Calculated properties

Formula  Space group  Functional  Remark  K0 [GPa]
AgAl2Ti  P-6m2  PET-OMAD-S (machine-learned potential)  -  91
O12Ta2Y5  C2/m  SevenNet-l3i5 (machine-learned potential)  -  150
Br4O4Sm3Y  I4mm  SevenNet-0 (machine-learned potential)  doubtful: it relaxed to a cell whose proportions differ from the given one's by over 8%  23
PtSiTi  P-62m  r2SCAN meta-GGA  -  203
AsP2SeY4  P2/m  HSE06 hybrid DFT  -  87
Ag8In3Sn  Imm2  DFT (PBEsol)  -  93
BrCl5Na2Th  Cm  rVV10  -  14
AgZnZr2  P4/mmm  HSE06 hybrid DFT  -  105
Al5TaTi4  P4/mmm  DFT (PBEsol)  -  129
Al2GaN4Sc  Cmmm  PET-OMat-S (machine-learned potential)  -  228
HgMgTe4Zn2  P-4m2  PBEsol+D3  -  55
V2Ir3Ga  P4/mmm  DFT (PBEsol)  -  278
IrSi2Ta  Pmc21  DFT (PBEsol)  -  211
MgO4SnZn  Imma  DFT (PBEsol)  -  147
Cu3In2O6Sc  C2/m  PET-OMat-S (machine-learned potential)  -  123
AlCLa2Sr  P4/mmm  DFT (PBEsol)  -  51
HgMg2Te5Zn2  R3m  PET-OMAD-S (machine-learned potential)  -  40
Nb2MoAu  P4/mmm  DFT (PBEsol)  -  210
Br5ClNa2Th  Cm  rVV10  -  13
Al2Cd2O5  R3m  MACE-MPA-0 (machine-learned potential)  -  136
Br4Cu2Zn  P-42m  GFN1-xTB (tight binding)  -  23
Al7BZr4  P-6m2  DFT (PBEsol)  -  115
TaNb3W2Zn2  I4mm  HSE06 hybrid DFT  -  191
Al3Hf2Ta2  P6/mmm  DFT (PBEsol)  -  149